Computed values

tetragonal MoTaN [P4/nmm] | rev-vdW-DF2 | calculated VBM–CBM gap: 0.0 eV
MgCd2Se3 [Cmc21] | r²SCAN+rVV10 | V/N: 28 Å^3/atom